Simulation summary

PBEsol gives GaYH<sub>6</sub> in No. 166 (biaxially strained by +2% in the (0001) plane, cell otherwise fixed) a DOS within ~0.2 eV of E<sub>F</sub> of 0.106 states/eV per atom, an E<sub>strain</sub> of 3.703 meV atom⁻¹ and an average in-plane stress (tensile positive) of 3.534 GPa.
optB88-vdW predicts that RuO<sub>2</sub> in No. 136 (biaxially strained by +3% in the (110) plane, cell otherwise fixed) has a DOS within ~0.2 eV of E<sub>F</sub> of 0.620 states/eV per atom.
r2SCAN+SOC predicts that Zn<sub>4</sub>VTi in No. 123 has a DOS within ~0.2 eV of E<sub>F</sub> of 0.567 states/eV per atom.
PBEsol+SOC gives CdRh<sub>3</sub>Ca<sub>2</sub> in No. 166 a DOS within ~0.2 eV of E<sub>F</sub> of 0.896 states/eV per atom.
rSCAN gives Ti<sub>2</sub>YGe<sub>2</sub> in No. 139 a DOS within ~0.2 eV of E<sub>F</sub> of 0.868 states/eV per atom.
PBEsol gives InCu4Sn in F-43m (on the lattice of AgCu4Sn) a DOS within ~0.2 eV of E<sub>F</sub> of 0.232 states/eV per atom, an isotropically averaged Drude plasma energy of 6.400 eV and a ⟨ρλ⟩ (orientational average) of 12.55 10⁻¹⁶ Ω m².
LDA gives PbScMg<sub>2</sub> in No. 123 (keeping the Mg<sub>2</sub>ScSn lattice) a DOS within ~0.2 eV of E<sub>F</sub> of 0.405 states/eV per atom and a mean Fermi velocity ⟨v<sub>F</sub>⟩ of 6.010 10⁵ m/s.
HSE06 predicts that CsCl-type RuV (-1% equibiaxial strain in (111)) has a DOS within ~0.2 eV of E<sub>F</sub> of 1.174 states/eV per atom, a mean Fermi velocity ⟨v<sub>F</sub>⟩ of 4.050 10⁵ m/s, an E<sub>strain</sub> of 1.779 meV atom⁻¹ and an average in-plane stress (tensile positive) of -3.333 GPa.